* HfZrS2Se2 [Cm]: PBE+D3(BJ) (remark: doubtful) mean electron effective mass 0.50 m_e
* Au4Pb2AsP2Sb [Cm, monoclinic]: TPSS (remark: doubtful: it includes the strain energy of another functional's geometry) formation energy 0.1 eV/atom